{"compound": "TaN", "space_group": "P-6m2", "system": "WC-type structure, under a constant hydrostatic pressure of 4 GPa, in tension along [0001], other stresses relaxed, stress and strain counted from the hydrostatic state", "method": "PBEsol", "remark": "past the first instability in r2SCAN", "tensile Cauchy stress σ at a strain of 17.5% [GPa]": 97.3, "tensile Cauchy stress σ at a strain of 20% [GPa]": 105.1, "tensile Cauchy stress σ at a strain of 22.5% [GPa]": 111.5, "tensile Cauchy stress σ at a strain of 25% [GPa]": 116.7, "tensile Cauchy stress σ at a strain of 27.5% [GPa]": 120.6, "tensile Cauchy stress σ at a strain of 30% [GPa]": 122.8}
{"compound": "cubic Si", "space_group": "Fd-3m, No. 227", "system": "uniaxial tension along [100] superimposed on a constant hydrostatic pressure of 4 GPa, other stress components relaxed, stress and strain relative to the hydrostatic state", "method": "r²SCAN", "tensile Cauchy stress σ at a strain of 1% [GPa]": 1.41, "tensile Cauchy stress σ at a strain of 2.5% [GPa]": 3.60, "tensile Cauchy stress σ at a strain of 5% [GPa]": 7.38, "tensile Cauchy stress σ at a strain of 7.5% [GPa]": 11.3, "tensile Cauchy stress σ at a strain of 10% [GPa]": 15.3, "tensile Cauchy stress σ at a strain of 12.5% [GPa]": 19.2}
{"compound": "AlN", "space_group": "P6_3mc, No. 186", "system": "ordered substitutional alloy with B occupying 1/2 of the Al sites, B4 parent lattice, cell formula AlBN2, cell symmetry P3m1, total charge 0, complete (0001) planes of B, [0001] tensile test under uniaxial stress conditions", "method": "PBEsol", "tensile Cauchy stress σ at a strain of 1% [GPa]": 5.92, "tensile Cauchy stress σ at a strain of 2.5% [GPa]": 14.6, "tensile Cauchy stress σ at a strain of 5% [GPa]": 28.1, "tensile Cauchy stress σ at a strain of 7.5% [GPa]": 39.6, "tensile Cauchy stress σ at a strain of 10% [GPa]": 48.5, "tensile Cauchy stress σ at a strain of 12.5% [GPa]": 54.1}
{"compound": "cubic Al", "space_group": "Fm-3m, No. 225", "system": "under [111] uniaxial tensile stress", "method": "PBEsol", "tensile Cauchy stress σ at a strain of 15% [GPa]": 9.53}
{"compound": "Ge", "space_group": "Fd-3m, No. 227", "system": "ordered substitutional alloy with Sn occupying 1/8 of the Ge sites, cell formula Ge7Sn, SG P-43m, charge 0, tensile axis [111], other σij = 0", "method": "PBEsol", "tensile Cauchy stress σ at a strain of 1% [GPa]": 1.17, "tensile Cauchy stress σ at a strain of 2.5% [GPa]": 2.77, "tensile Cauchy stress σ at a strain of 5% [GPa]": 5.38, "tensile Cauchy stress σ at a strain of 7.5% [GPa]": 7.79, "tensile Cauchy stress σ at a strain of 10% [GPa]": 9.63, "tensile Cauchy stress σ at a strain of 12.5% [GPa]": 11.3}
{"compound": "cubic Ta", "space_group": "Im-3m, No. 229", "system": "uniaxial tension along [111] superimposed on a constant hydrostatic pressure of 8 GPa, other stress components relaxed, stress and strain relative to the hydrostatic state", "method": "PBEsol", "remark": "past the first instability in r2SCAN", "tensile Cauchy stress σ at a strain of 37.5% [GPa]": 34.2, "tensile Cauchy stress σ at a strain of 40% [GPa]": 32.3}
{"compound": "RuAl", "space_group": "Pm-3m", "system": "under a constant hydrostatic tension of 2 GPa, in tension along [100], other stresses relaxed, stress and strain counted from the hydrostatic state", "method": "RPBE", "tensile Cauchy stress σ at a strain of 1% [GPa]": 1.96, "tensile Cauchy stress σ at a strain of 2.5% [GPa]": 4.73, "tensile Cauchy stress σ at a strain of 5% [GPa]": 8.94, "tensile Cauchy stress σ at a strain of 7.5% [GPa]": 12.7, "tensile Cauchy stress σ at a strain of 10% [GPa]": 15.9, "tensile Cauchy stress σ at a strain of 12.5% [GPa]": 18.6}
{"compound": "cubic Cu", "space_group": "Fm-3m, No. 225", "system": "uniaxial tension along [100] superimposed on a constant hydrostatic pressure of 8 GPa, other stress components relaxed, stress and strain relative to the hydrostatic state", "method": "r²SCAN", "tensile Cauchy stress σ at a strain of 1% [GPa]": 1.00, "tensile Cauchy stress σ at a strain of 2.5% [GPa]": 2.65, "tensile Cauchy stress σ at a strain of 5% [GPa]": 5.73, "tensile Cauchy stress σ at a strain of 7.5% [GPa]": 9.00}
{"compound": "hexagonal GaN", "space_group": "P6_3mc, No. 186", "system": "B4 structure, tensile axis ∥ [0001], uniaxial stress state", "method": "PBEsol", "tensile Cauchy stress σ at a strain of 1% [GPa]": 3.41, "tensile Cauchy stress σ at a strain of 2.5% [GPa]": 8.53, "tensile Cauchy stress σ at a strain of 5% [GPa]": 16.6, "tensile Cauchy stress σ at a strain of 7.5% [GPa]": 23.8, "tensile Cauchy stress σ at a strain of 10% [GPa]": 29.6, "tensile Cauchy stress σ at a strain of 12.5% [GPa]": 33.2}
{"compound": "CoSi2", "space_group": "Fm-3m", "system": "fluorite-type structure, under a constant hydrostatic tension of 2 GPa, in tension along [100], other stresses relaxed, stress and strain counted from the hydrostatic state", "method": "PBEsol", "remark": "past the first instability in r2SCAN", "tensile Cauchy stress σ at a strain of 15% [GPa]": 15.4, "tensile Cauchy stress σ at a strain of 17.5% [GPa]": 17.5, "tensile Cauchy stress σ at a strain of 20% [GPa]": 19.8, "tensile Cauchy stress σ at a strain of 22.5% [GPa]": 22.6, "tensile Cauchy stress σ at a strain of 25% [GPa]": 25.2, "tensile Cauchy stress σ at a strain of 27.5% [GPa]": 27.7}
{"compound": "cubic GaAs", "space_group": "F-43m, No. 216", "system": "constant hydrostatic P = −2 GPa, tension ∥ [100], other σij relaxed, σ and ε referenced to the state under P alone", "method": "RPBE", "tensile Cauchy stress σ at a strain of 30% [GPa]": 13.6, "tensile Cauchy stress σ at a strain of 32.5% [GPa]": 13.6, "tensile Cauchy stress σ at a strain of 35% [GPa]": 13.4, "tensile Cauchy stress σ at a strain of 37.5% [GPa]": 13.1}